orthorhombic Sr7In3O2 in #65 | DFT (r2SCAN) | shear modulus: 27 GPa | modulus of elasticity: 67 GPa
Ru2TaGe in I4/mmm | r²SCAN+rVV10 (remark: the magnetic order is undecided) | largest atomic magnetic moment: 0.45 μB | magnetisation μ0M: 0.18 T | Fermi-level spin polarization magnitude: 84 % | energy gain of the FM state over the most stable alternative spin configuration: 0.3 meV per magnetic atom
hexagonal Nd3MnBi5 in #193 | r²SCAN+rVV10 (remark: 4f moments left out) | net magnetic moment μ: 0.43 Bohr magnetons per atom
orthorhombic Ca2AuN in #63 | DFT (r2SCAN) | net magnetic moment μ: 0.00 Bohr magnetons per atom
cubic La3Cu3Sb4 in #220 | DFT (r2SCAN) | V/N: 24.2 Å3/atom
(1 2 1)-oriented orthorhombic CuAlSnS4 surface in #74 | DFT (r2SCAN) | surface energy σ: 0.54 J/m^2
orthorhombic ScSF in #63 | DFT (r2SCAN) | V/N: 17.0 Å3/atom
orthorhombic Mn16O3SeF24 in #23 | r²SCAN+U | net magnetic moment μ: 0.00 Bohr magnetons per atom
tetragonal ThMn2Ge2 in #139 | DFT (r2SCAN) | ρ: 8.57 g/cm3 | energy above the convex hull of competing phases: -125 meV atom⁻¹ | cohesive energy Ec: 4.63 eV per atom | electronic density of states at the Fermi level N(EF): 0.26 per eV per atom
(1 0 1)-oriented tetragonal LiSmS2 surface in #141 | DFT (r2SCAN) | surface energy σ: 0.53 J/m^2
orthorhombic Y6Co2In in #71 | DFT (PBEsol) | calculated band gap: 0.00 eV
(1 0 1)-oriented orthorhombic Ho2Ni3Si5 surface in #72 | DFT (r2SCAN) | DFT-r2SCAN adsorption energy of atomic oxygen: -1.32 eV | DFT-r2SCAN adsorption energy of atomic carbon: 2.08 eV | E_ads(C) − E_ads(O) (r2SCAN): 3.40 eV
triclinic Cu2VO3(PO4) in #2 | r²SCAN+U+rVV10 | V/N: 11.9 Å3/atom
In2Te2Se in R-3m | r²SCAN+rVV10 | calculated band gap: 0.00 eV
tetragonal ScZrSn in #129 | DFT (r2SCAN) | B0: 93 GPa
U2Ni21B6 in Fm-3m, (111) surface, no spin | RPBE | electron work function: 4.48 eV
tetragonal LaZnGa3 in #119 | DFT (r2SCAN) | net magnetic moment μ: 0.00 Bohr magnetons per atom
Sc3Sb2Se in P-3m1 | DFT (r2SCAN) | calculated band gap: 0.00 eV
Wadsley–Roth Nb9VO25 | G0W0@r²SCAN (with r²SCAN's spin-orbit coupling added) | minimum vertical band gap from one-shot GW with spin-orbit coupling: 3.89 eV | calculated difference between the direct and fundamental band gaps (G0W0+SOC): 0.25 eV
tetragonal Ga2BiSb in #122 | r²SCAN+rVV10 | crystal elongation from the Wulff construction: 1.01 | equilibrium crystal shape (ECS) flatness: 1 | area-weighted mean surface energy from the Wulff construction: 0.617 J/m^2 | formation energy of a 5-nanometer particle: 0.047 eV per atom | sphericity of the Wulff shape: 0.96
cubic Mg6Ni16Ge7 in #225 | DFT (r2SCAN) | V/N: 12.9 Å3/atom
(1 1 0)-oriented triclinic Bi3SbO7 surface in #2 | r²SCAN+rVV10 | EA (semi-local DFT): 1.87 eV | semilocal IP: 4.73 eV
orthorhombic CaTcO3 in #62 | DFT (PBEsol) | B0: 190 GPa
tetragonal WMn3Ni12 in #123 | DFT (r2SCAN) | formation enthalpy: -0.15 eV per atom